amorphous InGaZnO₄, Ga atom (bonded to 5 O; 3.28 Å from the defect) at an O vacancy holding two H (charge 0; as two H on metals; the missing O was bonded to 2 In and 1 Ga; nearest metals In at 2.0 Å, Ga at 2.0 Å, In at 2.9 Å, Ga at 3.6 Å and Ga at 3.9 Å) by HSE06 on r²SCAN geometries (remark: such values missed their lab check; a learned potential made the glass; includes a lasting rearrangement of the glass) -> ⁷¹Ga quadrupole coupling constant (C_Q) 13.7 MHz